At the r2SCAN+rVV10 level, a free-standing (101) slab of polar orthorhombic (Pca21) Hf0.5Zr0.5O2 with 8 cation layers (P along c, Hf and Zr ordered on alternate planes, 1×2 in-plane supercell, transfer of 1 O²⁻ per 74 Å² from the negative side to the positive side) (remark: not checked against measurements; the bare film is only metastable) shows a reaction energy per pair of charges placed on the surfaces, relative to the clean slab (negative if favourable) of -1.335 eV and an ionization potential change ΔI compared with the bare slab (bulk valence band top to vacuum level, both faces averaged) of 0.08 eV.
According to HSE06 on r2SCAN+rVV10 geometries, an antipolar Pbca HfO2 (100) slab in vacuum (6 cation layers) (orientation given for a 10.0 × 5.2 × 5.0 Å bulk cell, each surface carrying 1 adsorbed NH3 per 26 Å²) (remark: not checked against measurements; the bare film is only metastable) has an E_ads per NH3 on the clean slab (negative if exothermic) of -1.436 eV.
At the PBEsol on r2SCAN+rVV10 geometries level, an isolated ZnO(0001) slab of 6 cation planes built from the P6_3mc wurtzite phase (2×2 surface unit cell, area 36 Å², 3 Cl⁻ added to the positively charged face and an equal number of H⁺ to the negatively charged face) (remark: not checked against measurements; unsure, as the film's gap is nearly or fully closed in r2SCAN+rVV10; includes the effect of the field from its faces' net charge; the bare film is only metastable) shows a ΔE per surface charge pair added by HCl uptake, vs. the bare slab (negative if favorable) of -2.021 eV.
At the r2SCAN on r2SCAN+rVV10 geometries level, a free-standing (011) film of 8 cation layers cut from polar orthorhombic (Pca21) ZrO2 (polar axis c, with 1 × (O²⁻ added on the positive face and O²⁻ taken off on the negative face) per 38 Å² cell) (remark: not checked against measurements; includes the effect of the field from its faces' net charge; the bare film is only metastable; it may have no barrier to the lower form; only metastable) shows a reaction energy per pair of charges placed on the surfaces, relative to the clean slab (negative if favourable) of 0.044 eV.
At the r2SCAN on r2SCAN+rVV10 geometries level, an isolated AlN(0001) slab of 6 cation planes built from the P6_3mc wurtzite phase (2×2 surface unit cell, area 33 Å², 4 F⁻ added to the positively charged face and an equal number of H⁺ to the negatively charged face) (remark: not checked against measurements; unsure, as the film's gap is nearly or fully closed in r2SCAN+rVV10; includes the effect of the field from its faces' net charge; the bare film is only metastable) shows a ΔE per surface charge pair added by HF uptake, vs. the bare slab (negative if favorable) of -3.905 eV.
At the one-shot HSE06 on r2SCAN+rVV10 orbitals and geometries level, a freestanding Al2O3 thin film with (001) surfaces and 6 cation layers derived from the bulk θ structure (C2/m) (1 NH3 adsorbed per side per 34 Å², (2×1) surface unit cell, indices of the 11.8 × 2.9 × 5.6 Å bulk cell) (remark: not checked against measurements) shows an E_ads per NH3 on the clean slab (negative if exothermic) of -1.558 eV.